Q: What does r²SCAN+U give for a 4H-BaMnO3(10-12) slab?
A: The surface energy is 1.2 J/m².

Task: estimate the r2SCAN meta-GGA result for Sr4ScV3O12 [#229] (remark: the magnetic order is undecided).
Answer: magnetization M 0.0 μB/atom

Q: What does r²SCAN+rVV10 give for Mg4Fe9Cu2Cd3Al10 [#47]?
A: The magnetization M is 0.0 μB/atom.

Q: What does HSE06 hybrid DFT give for Fe2GeO5 [#2]?
A: The mean atomic volume is 11 A^3/atom.

Q: What does r2SCAN meta-GGA give for Zr5C4Sb [#194]?
A: The K0 is 181 GPa.

Q: What does r2SCAN meta-GGA give for Sr2GeO3 [#2]?
A: The magnetization M is 0.0 μB/atom.

Task: estimate the r2SCAN meta-GGA result for MnFeCo2Al4 [Imm2].
Answer: G 88 GPa and elastic modulus 218 GPa

Task: estimate the r²SCAN+rVV10 result for GeSb2O7 [C2221].
Answer: theoretical density 6.60 g/cm^3 and E_coh 4.55 eV per atom